Calculated properties

1. acetylacetone (enol) adsorbed on bare tetragonal SrTiO3(001), SrO-ended, adsorbed as the whole molecule, 0.83 per square nanometre: ωB97M-V//r²SCAN+rVV10 (remark: the real surface's reconstruction is left out; at best metastable, as a reacted form is lower in r2SCAN+rVV10; a bond of the surface opens) adsorption energy (negative if bound) -2.12 eV
2. HfF3 adsorbed on Hf/N-terminated HfN(100): RPBE//rev-vdW-DF2 (remark: the same calculation in rev-vdW-DF2 missed its lab check) adsorption energy (negative if bound) -2.61 eV, formation energy (against Hf(s), HF(g) and H2(g)) -6.01 eV
3. Cu(P(CH3)3)(acac) adsorbed on Al/Cu-terminated η2-CuAl(001) (axes b < c < a), acac: acetylacetonate: optB88-vdW//rev-vdW-DF2 (remark: the same calculation in rev-vdW-DF2 missed its lab check) adsorption energy (negative if bound) -3.49 eV, formation energy (against Cu(s), CH4(g), H2O(g), PH3(g) and H2(g)) 3.34 eV
4. HI adsorbed on Mo(110) precovered with 1.7 PhEt per nm², 1.75 nm² cell, PhEt: ethylbenzene: RPBE//rev-vdW-DF2 (remark: the same calculation in rev-vdW-DF2 missed its lab check on clean surfaces; the search may have missed a lower arrangement of the layer) adsorption energy (negative if bound) 0.00 eV
5. SiH2I2 adsorbed on Ni/Si-terminated NiSi(111) precovered with 1.9 (EtCp) per nm², 1.54 nm² cell: r²SCAN+rVV10//rev-vdW-DF2 (remark: the same calculation in rev-vdW-DF2 missed its lab check on clean surfaces) adsorption energy (negative if bound) -1.15 eV
6. Ti(CH3CH(CH3)O)4 adsorbed on Si-terminated C54-TiSi2(111) precovered with 7.7 Cl per nm², 1.82 nm² cell: RPBE//rev-vdW-DF2 (remark: the same calculation in rev-vdW-DF2 missed its lab check on clean surfaces; the surface itself rearranges; an adsorbed state may be short-lived; may include a further rebuilding of the surface) adsorption energy (negative if bound) 0.35 eV
7. SiH$_2$Cl$_2$ adsorption on the pristine 2×1 diamond(100) surface with symmetric dimers, adsorbed as the whole molecule, 0.99 per square nanometre: RPBE-D3//r²SCAN+rVV10 (remark: the same calculation in r2SCAN+rVV10 missed its lab check; at best metastable, as a reacted form is lower in r2SCAN+rVV10) adsorption energy (negative if bound) -0.26 eV
8. Mo(C$_6$H$_6$)$_2$ adsorbate on a tetragonal MoSi$_2$(112) slab with Si termination and a pre-existing H adlayer of 4.8 atoms nm⁻², cell cross-section 1.65 nm^2: optB88-vdW//rev-vdW-DF2 (remark: the same calculation in rev-vdW-DF2 missed its lab check on clean surfaces) adsorption energy (negative if bound) -1.25 eV, change in adsorption energy from the clean surface (positive if weaker) -0.10 eV